Calculated properties

We ran HSE06 on F substituting for O (next to 2 Ir and 1 Ru) in RuIrO4 (Cmmm) (1 in 16) and found that its density of states N(E) averaged over approximately E_F ± 0.4 eV is 0.273 states/eV per atom.